We ran DFT-r2SCAN on the 60 Zn atoms in amorphous Ga-Zn-O with Ga:Zn = 1:5 (quenched structure 1, no defects) (remark: such values missed their lab check; a learned potential made the glass) and found that its mean absolute ⁶⁷Zn NQCC (C_Q) over all Zn nuclei is 22.4 MHz, its ⁶⁷Zn QCC C_Q (mean magnitude over the 3 atoms with oxygen coordination number 3) is 51.7 MHz, its ⁶⁷Zn QCC C_Q (mean magnitude over the 54 atoms with oxygen coordination number 4) is 20.9 MHz and its ⁶⁷Zn QCC C_Q (mean magnitude over the 3 atoms with oxygen coordination number 5) is 20.0 MHz.